N on O's site near the interface of amorphous SiO2 on amorphous InGaZnO4, 1.3 Å into the amorphous InGaZnO4 from interface 1; TASK (remark: one site in one model; a metastable level in HSE06; the glass itself may hold the carrier; the same calculation in HSE06 missed its lab check); (+1/0) charge transition level above the VBM of amorphous InGaZnO4: 0.13 eV